Task: estimate the r²SCAN+U result for rhombohedral Bi₂MgMnO₆ (R3).
Answer: B0 114 GPa

Task: estimate the r2SCAN result for the rhombohedral ScInSe₂(0001) surface (R3̄m) (remark: may be polar).
Answer: surface energy σ 0.49 J m-2

Task: estimate the r2SCAN result for the orthorhombic Mo₂CoB₂(112) surface (Immm) (NSP calculation).
Answer: surface energy σ 3.18 J m-2

Task: estimate the r2SCAN result for the monoclinic Mg₄Ga₈Sn₄AsN₁₅(010) surface (Cm).
Answer: surface energy σ 1.57 J m-2